First-principles data

Task: estimate the linear response in r²SCAN result for D88 Zr5Si3.
Answer: total EPC strength 0.26

Q: What does linear response in PBEsol give for ScBeB2 (Cmcm)?
A: The total EPC strength is 0.25.

Q: What does linear response in r²SCAN give for Zr3GaO (Cmcm)?
A: The total EPC strength is 0.46.

Q: What does linear response in r²SCAN give for CaC6 (P6/mmm) (spin-orbit: if heavy)?
A: The total EPC strength is 1.09.
Experimentally, CaC6 (R-3m) has an electron–phonon coupling constant of 0.7 (specific heat).

Task: estimate the linear response in r²SCAN result for ScNb4C4N (I4/mmm) (spin-orbit: if heavy).
Answer: total EPC strength 0.90

Task: estimate the linear response in r²SCAN result for ZrNbC2 (P4/mmm) (spin-orbit: if heavy).
Answer: total EPC strength 0.78

Task: estimate the linear response in PBEsol result for ScZrNb4Cu3 (P4/nmm).
Answer: total EPC strength 1.01

Task: estimate the linear response in r²SCAN result for Ti7NbN8 (Fm-3m).
Answer: total EPC strength 0.99

Q: What does linear response in r²SCAN give for TbRe4Ge2 (Cmmm)?
A: The total EPC strength is 0.88.

Task: estimate the linear response in r²SCAN result for V2RuSi (Pma2) (spin-orbit: if heavy).
Answer: total EPC strength 0.43

Task: estimate the linear response in r²SCAN result for Ti3Ru3P2S (P-6) (spin-orbit: if heavy).
Answer: total EPC strength 0.67

Task: estimate the linear response in PBEsol result for YScZr2N4 (R-3m).
Answer: total EPC strength 0.43

Q: What does linear response in r²SCAN give for Na2Pt3P (R-3m)?
A: The total EPC strength is 0.43.

Q: What does linear response in r²SCAN give for Y3InN3 (P4/mmm) (spin-orbit: if heavy)?
A: The total EPC strength is 0.66.

Q: What does linear response in r²SCAN give for PdAu4Be5 (P4/mmm)?
A: The total EPC strength is 0.69.

Q: What does linear response in r²SCAN give for CaInSi (P3m1) (spin-orbit: if heavy)?
A: The total EPC strength is 1.00.